First-principles data

compound  functional  remark  index of refraction at 1550 nm
a-Ge25Sb34Te7Se34  r2SCAN with HSE06's shift  a learned potential made the glass  4.400
a-Ge15Si22Te24Se39  r2SCAN with HSE06's shift  a learned potential made the glass  2.653
a-Ge45Te16Se39  r2SCAN with HSE06's shift  a learned potential made the glass  3.624
a-In17Ag5As21Se57  r2SCAN with HSE06's shift  a learned potential made the glass  2.990
amorphous Ge42Te58  r2SCAN with HSE06's shift  a learned potential made the glass  4.822
a-Si45Sb22Te33  r2SCAN with HSE06's shift  a learned potential made the glass  4.347
amorphous Sb40S37Se23  r2SCAN with HSE06's shift  a learned potential made the glass  2.981
a-Ga18As31Se51  r2SCAN with HSE06's shift  a learned potential made the glass  2.861
a-Ga19Sb28Te53  r2SCAN with HSE06's shift  a learned potential made the glass  4.341
amorphous Ge40As27Te33  r2SCAN with HSE06's shift  a learned potential made the glass  4.361
a-Si13Te37Se50  r2SCAN with HSE06's shift  a learned potential made the glass  3.257
a-Si15Se85  r2SCAN with HSE06's shift  a learned potential made the glass  2.357
amorphous Sb32As21Te47  r2SCAN with HSE06's shift  a learned potential made the glass  4.891
a-Ge15Si19Sb12Se54  r2SCAN with HSE06's shift  a learned potential made the glass  2.781
a-Ge15Sb47Te38  r2SCAN with HSE06's shift  a learned potential made the glass  5.584
amorphous Ge36Si17Sb16Te31  r2SCAN with HSE06's shift  a learned potential made the glass  4.538